Calculated properties

formula, symmetry, system, method, result
cubic Mo6PtAl, "Pm-3, No. 200", -2% uniaxial strain along [001], EAM (force field), E_strained − E_unstrained 6.924 meV/atom; applied uniaxial stress (σ > 0 for tension) -6.881 GPa
spinel ZnGa2O4, -, +2% uniaxial strain along [111], MACE-MPA-0 (machine-learned potential), E_strained − E_unstrained 3.355 meV/atom; applied uniaxial stress (σ > 0 for tension) 4.994 GPa
orthorhombic GaB2N3, "Imm2, No. 44", "+1.6% biaxial strain in the (001) plane, other dimensions held", DFT (PBEsol), mean nearest-neighbour (NN) spacing 1.637 Å; minimum distance from N to its nearest neighbors 1.582 Å; longest N–X distance (X = first-shell neighbor) 1.654 Å
orthorhombic CoNiSi2, "Pmc21, No. 26", -, DFT (PBEsol), longest Ni–X distance (X = first-shell neighbor) 2.707 Å